Crystal  Symmetry  System  Method  Remark  Result
bare TiN(100)  -  RuO4 adsorbed on a full inhibitor layer of butanal (bound by butanal → C4H7O* + ½ H2; 5.6 per nm²), 1.78 nm² cell  r²SCAN+rVV10  the adsorbed precursor is ionized, so this holds only at about one per cell  shortest distance from the molecule's O to an inhibitor's H 2.41 Å; height of the precursor's Ru above the undisturbed layer's top heavy atom -0.5 Å; net Bader charge of the adsorbed molecule -0.58 e
TaP  I4_1md  -  rev-vdW-DF2  not checked against measurements  energy of formation (from solid Ta and black phosphorus) -1.0 eV per atom
W  Im-3m  randomly distributed substitutional Al on W sites, c = 3.0/100 per lattice site  r²SCAN on PBEsol geometries  -  density of states at the Fermi level 0.38 states/(eV atom)
calcium- and tantalum-codoped wurtzite AlN, with 25% and 12.5% of cation sites occupied, respectively  -  stress-free, Al30Ca12Ta6N48 SQS supercell, one configuration  LDA  not checked against measurements  lattice constant a 3.297 Å; lattice constant c 5.083 Å